Q: What does r2SCAN+rVV10 give for C16H20N2 (space group P21/c)?
A: The energy offset between the first and second valence bands is 0.00 eV.

Task: estimate the DFT (r2SCAN) result for trigonal CdRhCsH6 (space group P312, #149).
Answer: energy offset between the first and second valence bands 0.00 eV

Q: What does r2SCAN+rVV10 give for tetragonal GaRbTe2 (space group I4/mcm, #140)?
A: The energy offset between the first and second valence bands is 0.00 eV.

Q: What does r2SCAN+rVV10 give for rhombohedral SnPb3Br8 (space group R-3m, #166)?
A: The energy offset between the first and second valence bands is 0.48 eV.

Task: estimate the r2SCAN+rVV10 result for ZnCl2 (space group Pna21).
Answer: energy offset between the first and second valence bands 0.00 eV

Q: What does r2SCAN+rVV10 give for triclinic C9H14Br2O2 (space group P-1, #2)?
A: The energy offset between the first and second valence bands is 0.00 eV.

Task: estimate the r2SCAN+rVV10 result for cubic KFr2SbBr6 (space group Fm-3m, #225).
Answer: energy offset between the first and second valence bands 0.85 eV

Task: estimate the DFT (r2SCAN) result for monoclinic V4NbTa3O20 (space group Pm, #6).
Answer: energy offset between the first and second valence bands 0.01 eV